Computed values

1. SiH3SiH2/Si-terminated CoSi2(111) with an Cl precoverage of 9.0 nm⁻², 1.12 nm² cell: r2SCAN+rVV10//rev-vdW-DF2 (remark: the same calculation in rev-vdW-DF2 missed its lab check on clean surfaces; the layer rearranges into a higher form than its reference, and a lower one may exist; an adsorbed state may be short-lived; a bond is so stretched that an adsorbate may be little more than its pieces; may include a further rebuilding of the surface; the clean surface was searched harder than the layer) change in adsorption energy relative to the clean surface (positive = weaker binding) 2.04 eV
2. cubic BN (F-43m), Ti_B center, in its lowest form at each charge: DD-r2SCAN (remark: not checked against measurements) isotropic elastic dipole in charge state 0 (positive for lattice expansion) 31.1 eV
3. bare Ir(111), ordered monolayer of the alcohol C12H26O (R-OH → RO* + ½ H2, R = dodecyl), 3.93 molecules per nm², 1 per cell: rev-vdW-DF2 (remark: not checked against measurements; a thicker slab probably binds a little more strongly) energy of reaction per attached molecule starting from the unfunctionalised substrate and the gas (negative if downhill) -1.01 eV, ΔE_rxn per unit area (vs uncoated surface + gas, negative if exothermic) -4.0 eV/nm²
4. polar orthorhombic (Pca21) HfO2 with Al on 6.25% of the cation sites and V on 6.25% of the cation sites, stress-free, one quasi-random Hf28Al2V2O64 cell, uniform polarization reversal through the tetragonal structure: r2SCAN+rVV10 (remark: not checked against measurements; the tetragonal structure is distorted) ferroelectric switching energy barrier 27.4 meV per formula unit, energy difference between the reversed and initial states at fixed dopant positions 11.6 meV per formula unit, Psp (half the switching charge along c) 34.8 μC/cm2
5. hexagonal ZrB2 (P6/mmm), Zn diffusing by the vacancy mechanism, on Zr's site, paired with a vacancy of Zr: DFT-r2SCAN QTAIM (Bader) net atomic charge of Zn at the saddle point 0.48 e, μ(Zn) at the transition state 0 Bohr magnetons, V_rel (saddle point) -0.2 Å3, closest Zn-B contact in the saddle-point configuration 2.26 Å, closest Zn-Zr contact in the saddle-point configuration 2.70 Å
6. Al(CH3)3 on Rh(211) with 5.6 preadsorbed Al atoms per nm², 1.07 nm² cell: rev-vdW-DF2 (remark: this method missed its lab check on clean surfaces; a pose with a barely broken bond is lower; an adsorbed state may be short-lived; it may split as it lands) adsorption energy E_ads (negative = bound) -1.46 eV, change in adsorption energy relative to the clean surface (positive = weaker binding) 0.88 eV
7. gas-phase reaction HfCp2Cl2 + cyclo[CH2SiH2CH2SiH2] → Hf(CH2SiH2CH2SiH2Cl)Cp2Cl, second reactant: a molecular model of a carbosilane ring of two Si; surface modeled: a low-k organosilicate: r2SCAN-D4//ωB97X-D3(BJ) (remark: not checked against measurements; another of the model's groups binds in the highest saddle, which may lie too low) activation enthalpy at 298 K relative to the separated reactants on the singlet surface 131.1 kJ/mol
8. tetragonal Al2SbAs (P-4m2), Ti_i center, an ordered alloy: DD-RSH-CAM (remark: a lower state may be missing; this method missed its lab check on levels) zero-phonon line for electron capture in charge state +2 0.73 eV, E_rel (e⁻ capture at q = +2) 0.12 eV, mean energy of the phonons coupled to electron capture by a center of charge +2 36 meV, Huang–Rhys factor S (lower bound, electron capture, q = +2) 3.5, classical barrier height Eb for radiationless electron capture at defect charge +2 0.75 eV, vertical emission energy for radiative electron capture by the +2 state 0.61 eV
9. rock salt AlN with Fe on 4.17% of the cation sites, stress-free, one quasi-random Al46Fe2N48 cell: DFT (LDA) (remark: not checked against measurements) lattice parameter a 4.007 Å
10. (100) surface of δ-ZnCl2, reaction Zn(SMe2)* + SMe2(g) → Zn(SMe2)2* at a top Zn atom (originally bonded to 4 Cl), 1.82 nm² cell: r2SCAN+rVV10 (remark: not checked against measurements; a state may be metastable) ligand uptake energy (negative = exothermic) -0.31 eV
11. a-SiO2 slab with a surface OH concentration of 4.1 per nm², reaction O-H* + Zr(NMe2)4 → O-Zr(NMe2)3* + HNMe2 (first ligand exchange), 1.45 nm² cell: HSE06-D3(BJ)//r2SCAN+rVV10 with a ωB97M-V cluster correction (remark: not checked against measurements; one patch of a glass that a learned potential made; other bonds change too) energy of reaction ΔEr (reactants and products both separated) -1.80 eV, E(adsorbed products before desorption) − E(separated reactants) -2.71 eV, desorption energy of the gas-phase product 0.91 eV
12. ZrHfO4 (Pc), O_i–O_i pair, polar orthorhombic phase, Hf and Zr in alternate (001) planes, charge 0, at a 3-fold site of O, C1 symmetry, local vibrational mode: the highest of 2, mainly a stretch of O-O: RPBE at r2SCAN's lattice (remark: its lab check passed, but had no case like this; the structure may be metastable in r2SCAN) ω_harm 896 cm⁻¹
13. rutile SnO2 (P42/mnm), C on O's site, charge -1, 1 unpaired electron: DFT-r2SCAN C off-site displacement Δr 0.03 Å
14. the gas-phase protolysis W(CH3)6 + HCl → W(CH3)5Cl + CH4: r2SCAN-D4//ωB97X-D3(BJ) (remark: the same calculation in ωB97M-V missed its lab check on activation energies) activation enthalpy at 298 K relative to the separated reactants on the singlet surface 21.0 kJ/mol
15. amorphous Si3N4 slab bearing 4.3 NH2 and 4.3 NH per square nanometer of surface, etch step (*N)2Si(OH)2 + H2O(g) + H2O(g) → (*N)Si(OH)3 + *NH + H2O(g) (H2O breaking the Si-N back bond, with a second H2O as the proton's relay; once the site has reacted with 1 H2O), at the Si that starts bonded to O at 1.63, O at 1.66, N at 1.75 and N at 1.79 Å, whose 1.75 Å bond breaks, 1.16 nm² cell: r2SCAN+rVV10 (remark: one patch of a glass that a learned potential made; one site of one small amorphous model; the surface is metastable, as it has a lower form) computed electronic gap of the starting thin slab model, counting surface states 3.94 eV
16. CCHCHCC* → CHCHC* + C2* on the Al/Cu-terminated η2-CuAl(001) surface, indexed with b < c < a: optB88-vdW//rev-vdW-DF2 (remark: not checked against measurements) energy change of the surface reaction, each species adsorbed on its own 1.21 eV